First-principles data

When the (110) surface of orthorhombic tridymite (SiO2) (C2221) (13.2 Å film) is calculated with DFT-PBE, the valence band maximum below the vacuum level is 6.54 eV. As measured, SiO2 (amorphous) has an ionisation energy of 9.4 eV.
We ran DFT-PBE on rhombohedral ordered Mg0.5Zn0.5O (11-20) (R-3m) (4.5 Å film) and found that its valence band maximum below the vacuum level is 4.01 eV.
We ran BLYP+D3 on the (11-20) surface of GaAl4Sb5 (R3m) (6.5 Å film) and found that its valence band maximum below the vacuum level is 4.45 eV.
When an ultrathin sheet of hexagonal BN (P-6m2) (2 layers) is calculated with optB86b-vdW (remark: doubtful), the valence band maximum below the vacuum level is 6.01 eV.
We ran DFT (r2SCAN) on orthorhombic BeInN (001) (Cmce) (7.5 Å film) and found that its valence band maximum below the vacuum level is 4.35 eV.
When B2 KCl (110) (8.1 Å film) is calculated with DFT-PBE, the valence band maximum below the vacuum level is 5.54 eV. Measurements on KCl (phase not stated) find an ionisation energy of 8.6 eV (valence band below vacuum level, electron absorption).
When hexagonal Ga3ScC3 (11-20) (P-6m2) (8.6 Å film) is calculated with DFT (r2SCAN), the valence band maximum below the vacuum level is 4.01 eV.
We ran r2SCAN+rVV10 on a (11-20) surface slab of GaInPAs (about 8 Å thick (on the ordered crystal's own axes), with Sb for the outermost As) and found that its valence band maximum below the vacuum level is 5.25 eV.
When rhombohedral Mg2PBr (11-20) (R3m) (8.5 Å film) is calculated with HSE06@PBE, the valence band maximum below the vacuum level is 5.74 eV.
When pyrite-type OsSe2 (001) (11.9 Å film) is calculated with DFT-PBE, the valence band maximum below the vacuum level is 4.77 eV.
When the (100) surface of Na3BiO4 (I-42m) (7.9 Å film) is calculated with DFT-PBE, the valence band maximum below the vacuum level is 5.87 eV.
When tetragonal BiAsO4 (001) (I41/a) (11.6 Å film) is calculated with hybrid DFT (HSE06), the valence band maximum below the vacuum level is 8.17 eV.
When a sheet of Sn2BiSb3Te8 (Pm) (2 layers) is calculated with r2SCAN+rVV10, the valence band maximum below the vacuum level is 4.78 eV.
When NaCl-type BaTe (110) (22.6 Å film) is calculated with DFT-PBEsol, the valence band maximum below the vacuum level is 4.00 eV. When BaTe (cubic, Fm-3m) is measured, the ionisation energy is 4.8 eV (298 K, photoelectric threshold).
When GaN (10-10) (11.2 Å film) is calculated with vdW-DF-cx, the valence band maximum below the vacuum level is 5.83 eV. Experiment gives GaN (P63mc) an ionisation energy of 7.5 eV (p-type; sum of electron affinity and band gap).
When a (001) surface slab of PdSr2O3 (about 13 Å thick) is calculated with rev-vdW-DF2, the valence band maximum below the vacuum level is 3.13 eV.